Simulation summary

| Compound | Space group | Case | Method | Remark | Total magnetic moment per atom [μ_B/atom] |
|---|---|---|---|---|---|
| tetragonal InPd4Mn3 | I4/mmm | 2 GPa | GGA-PBEsol | not the ground state | 1.61 |
| hexagonal plutonium(III) hydride | P63/mmc | - | PBEsol+SOC | - | 1.13 |
| rhombohedral SnZrNi2O6 | R3 | (0001)-layered antiferromagnetic order | PBEsol+SOC | - | 0.00 |
| MnAg3Se4 | I-42m | spins alternating (001) planes | HSE | - | 0.00 |